Compound, Symmetry, Case, Functional, Result
Cs6AgAu3I2, C2, -, PBE0, theoretical bandgap 3.0 eV
Sc4Ag2LiMg, #38, -, SOGGA11, electronic DOS in a window of about ±0.4 eV centered on the Fermi energy 1.016 states/eV per atom
RuIrO4, #65, "neutral V_O center (next to 2 Ir and 1 Ru), 24-atom cell", N12, electronic DOS in a window of about ±0.4 eV centered on the Fermi energy 0.572 states/eV per atom
W2Mo5CrN8, #156, "P_N center (site 2 of 8), 12.5% P", rMS-RPBEl, electronic DOS in a window of about ±0.4 eV centered on the Fermi energy 0.452 states/eV per atom